- wurtzite indium nitride (P6_3mc), [1-100]–[11-20] shear strain: +1.8%: HSE06 calculated smallest direct gap 0.648 eV [measured: unstrained InN (wurtzite, P63mc): band gap 0.7 eV (298 K, approximate)]
- KLaGe2O6 (Imm2): PBEsol (remark: doubtful) hole mass (harmonic mean over directions) 1.205 m_e